Simulation summary

At the r²SCAN+rVV10 level, the band of the bend of OH bonded to two Hf (mixed with the antisymmetric Hf-O stretch of OH bonded to two Hf; the 5th highest in wavenumber of 5 such; one mode per cell) at the reacting site before the step O-H* + HfCl4 → O-HfCl3* + HCl on hydroxylated monoclinic HfO₂(001) (bridging OH density 7.6 nm⁻²) (lateral cell size 1.1 nm²) (remark: less sure, as it couples to atoms that were held) shows a share of the named motion in the band of 54 %. According to r²SCAN+rVV10, the band of the bend of CH bonded to two C and Ru (mixed with the C-C stretch of CH bonded to two C and Ru; the 2nd highest in wavenumber of 3 such; 3 modes per cell) at the reacting site before the step O-Ru(EtCp)* + N2H4 → O-Ru(NHNH2)* + EtCpH (earlier: Ru(EtCp)(dmpd) binds at O-H and loses dmpd as Hdmpd; dmpd = 2,4-dimethylpentadienyl) on SiO₂(101) (α-cristobalite, 4.9 single silanols/nm²) (lateral cell size 1.6 nm²) has a share of the named motion in the band of 50 %.